Calculated properties

| formula | system | functional | remark | final-state (screening) part of the Zn 2p3/2 shift (relative to the substrate's own line) [eV] |
|---|---|---|---|---|
| hydroxylated wurtzite ZnO(0001), with 5.6 bridging OH per nm² | surface Zn atom (bonded to 3 O, and to N of the adsorbate; 1.2 Å below the adsorbate-free surface's top heavy atom; one of 2 alike) beside the adsorbed product of the step O-H* + Hf(NMe2)4 → O-Hf(NMe2)3* + HNMe2, coverage 0.92 per nm² | r2SCAN ΔSCF on r2SCAN+rVV10 geometries | its lab check passed, but had no case like this; the slab has an unscreened polarization field; the product may have lower forms | -0.09 |